Simulation summary

Calculations on a neutral Te-on-Bi antisite (site 2 of 2) in trigonal GeBi$_{2}$Sb$_{2}$Te$_{7}$ (space group P3m1) (36-atom host supercell) with rVV10 yield a mean outward NN displacement Δr around the defect of -0.032 Å and a largest host-atom relaxation distance of 0.059 Å.

Calculations on a neutral Ti vacancy in TiTaAlC (space group P63mc) (32-atom cell) with GGA-PBE yield a mean outward NN displacement Δr around the defect of 0.069 Å and a largest host-atom relaxation distance of 0.071 Å.

Calculations on a neutral Ir vacancy in WIrO6 (space group P4/mmm) (32-atom cell) with GGA-PBE yield a mean outward NN displacement Δr around the defect of 0.070 Å and a largest host-atom relaxation distance of 0.101 Å.

Calculations on a neutral In-on-Ga antisite in trigonal GaInN$_{2}$ (space group P3m1) (36-atom host supercell) with GGA-PBEsol yield a mean outward NN displacement Δr around the defect of 0.157 Å and a largest host-atom relaxation distance of 0.159 Å.

Calculations on the V_Fe[0] defect (3-fold site) in ScRuFe2O6 (scandium ruthenium iron oxide) (space group R3) (40-atom cell) with GGA-PBE (remark: doubtful) yield a mean outward NN displacement Δr around the defect of 0.219 Å and a largest host-atom relaxation distance of 0.232 Å.

Calculations on a neutral Te-on-Se antisite in Pb4S2SeTe (space group P2/m) (32-atom cell) with GGA-PBE yield a mean outward NN displacement Δr around the defect of 0.090 Å and a largest host-atom relaxation distance of 0.092 Å.

With GGA-PBEsol, we obtain for a neutral Y vacancy (site 2 of 2) in rhombohedral GaScY$_{2}$N$_{4}$ (space group R3m) (32-atom host supercell) a mean outward NN displacement Δr around the defect of 0.132 Å and a largest host-atom relaxation distance of 0.155 Å.

With GGA-PBE, we obtain for a neutral As vacancy (site 3 of 3) in monoclinic Al$_{3}$In$_{2}$As$_{5}$ (space group C2) (40-atom host supercell) a mean outward NN displacement Δr around the defect of -0.178 Å and a largest host-atom relaxation distance of 1.012 Å.

With GGA-PBE, we obtain for a neutral C vacancy (3-fold site) in monoclinic TaSi$_{3}$C$_{2}$Ge$_{2}$ (space group Pm) (32-atom host supercell) a mean outward NN displacement Δr around the defect of -0.006 Å and a largest host-atom relaxation distance of 0.194 Å.

With GGA-PBE, we obtain for a neutral N vacancy (site 2 of 3) in trigonal GaIn$_{2}$Sc$_{6}$N$_{9}$ (space group P$\bar{3}$1m) (36-atom host supercell) a mean outward NN displacement Δr around the defect of 0.104 Å and a largest host-atom relaxation distance of 0.110 Å.

With GGA-PBEsol, we obtain for a neutral As vacancy in cubic Ba$_{4}$As$_{3}$ (space group I$\bar{4}$3d) (28-atom host supercell) a mean outward NN displacement Δr around the defect of 0.201 Å and a largest host-atom relaxation distance of 0.240 Å.

With GGA-PBEsol, we obtain for a neutral Sn vacancy in rhombohedral Sn$_{2}$RbKO$_{3}$ (space group R$\bar{3}$m) (28-atom host supercell) a mean outward NN displacement Δr around the defect of 0.231 Å and a largest host-atom relaxation distance of 0.512 Å.

Calculations on a neutral In-on-Se antisite (site 3 of 3) in trigonal Ga$_{3}$InSe$_{3}$S (space group P3m1) (32-atom host supercell) with PBE+D3(BJ) yield a mean outward NN displacement Δr around the defect of -0.098 Å and a largest host-atom relaxation distance of 0.098 Å.

With GGA-PBEsol, we obtain for a neutral Al vacancy (site 1 of 3) in trigonal Al$_{3}$InN$_{4}$ (space group P3m1) (32-atom host supercell) a mean outward NN displacement Δr around the defect of 0.224 Å and a largest host-atom relaxation distance of 0.229 Å.

With GGA-PBEsol, we obtain for a neutral Pt-on-Si antisite in monoclinic Pt$_{4}$GeSi (space group C2/m) (24-atom host supercell) a mean outward NN displacement Δr around the defect of 0.115 Å and a largest host-atom relaxation distance of 0.413 Å.

Calculations on the v_S[0] defect (site 3 of 3) in WVS3Se (space group P3m1) (24-atom cell) with PBE+D3(BJ) yield a mean outward NN displacement Δr around the defect of 0.198 Å and a largest host-atom relaxation distance of 0.567 Å.

With LDA, we obtain for a neutral La vacancy (8-fold site) in orthorhombic La$_{2}$Cl$_{3}$I$_{3}$ (space group Amm2) (24-atom host supercell) a mean outward NN displacement Δr around the defect of -0.042 Å and a largest host-atom relaxation distance of 1.540 Å.

Calculations on a neutral Si-on-Mo antisite in orthorhombic MoW$_{2}$Si$_{6}$ (space group C222) (36-atom host supercell) with GGA-PBE yield a mean outward NN displacement Δr around the defect of -0.011 Å and a largest host-atom relaxation distance of 0.049 Å.

Calculations on a neutral S vacancy (site 1 of 6) in monoclinic Zn$_{5}$MgS$_{6}$ (space group Cm) (36-atom host supercell) with GGA-PBE yield a mean outward NN displacement Δr around the defect of -0.218 Å and a largest host-atom relaxation distance of 0.560 Å.

With GGA-PBEsol, we obtain for a neutral S vacancy (site 2 of 6) in trigonal Zn$_{5}$CdS$_{6}$ (space group P3m1) (48-atom host supercell) a mean outward NN displacement Δr around the defect of -0.211 Å and a largest host-atom relaxation distance of 0.610 Å.

With PBE+D3(BJ), we obtain for a neutral Ga-on-Te antisite (site 1 of 3) in Ga4Te3Se (space group P3m1) (under +2.25% of biaxial strain in the (0001) plane, 32-atom cell) a mean outward NN displacement Δr around the defect of 0.032 Å and a largest host-atom relaxation distance of 0.075 Å.

With GGA-PBE, we obtain for a neutral Ga vacancy (site 2 of 5) in trigonal AlGa$_{5}$N$_{4}$P$_{2}$ (space group P3m1) (36-atom host supercell) a mean outward NN displacement Δr around the defect of 0.368 Å and a largest host-atom relaxation distance of 0.374 Å.

With rVV10, we obtain for a neutral Se-on-Mo antisite (next to 3 S and 3 Te) in trigonal Mo$_{2}$S$_{2}$SeTe (space group P3m1) (24-atom host supercell) a mean outward NN displacement Δr around the defect of 0.161 Å and a largest host-atom relaxation distance of 0.228 Å.

With GGA-PBE, we obtain for a neutral Cd vacancy in monoclinic cadmium metastannate (CdSnO$_{3}$) (space group C2/m) (30-atom host supercell) a mean outward NN displacement Δr around the defect of 0.116 Å and a largest host-atom relaxation distance of 0.576 Å.